First-principles data

## SrAg5Al7 (Imm2), Pd substituting for Ag (12-fold site), 20% Pd
vdW-DF-cx results
density of states within about 0.4 eV of the Fermi energy: 0.300 states/eV per atom

## Cr2GaC MAX phase (P63/mmc), Zr substituting for Ga, 25% Zr
r2SCAN+rVV10 results
density of states within about 0.4 eV of the Fermi energy: 0.811 states/eV per atom

## ZnSnSbBi, slab model of the (11-20) surface, ca. 9 Å thick, in the ordered crystal's own setting, outermost Bi sites occupied by P
LDA results
IP: 4.8 eV

## NaBa3Ta2O9 (P-3m1), point defect V(Ba) (q = 0) (site 1 of 2), 30-atom cell, chemical potentials of the pure elements
PBEsol+SOC results
remark: doubtful: a reported test of magnetic order or of stability may not show what is said of it
formation enthalpy: 8.3 eV

## CsCl-type RuSi (Pm-3m), Mn substituting for Si, 1 in 16
BEEF-vdW results
density of states within about 0.4 eV of the Fermi energy: 0.203 states/eV per atom
spin polarisation near the Fermi level: 23.67 %
total magnetization of the cell: 4.082 μB
max. atomic spin moment ms: 3.471 μB

## InGaSTe (P-6m2), point defect P(Te), 1 out of 8
LDA results
remark: doubtful
total magnetization of the cell: 0.001 μB
max. atomic spin moment ms: 0.000 μB

## W4MoS10 (R3m)
HSE06+D3(BJ) results
calculated widest DOS gap near the Fermi level EF: 1.240 eV
calculated E_LUMO − E_HOMO: 1.240 eV

## CaBiO2I(100) slab (I4mm), 4.0 Å slab
r2SCAN+D3(BJ) results
electron affinity: 2.9 eV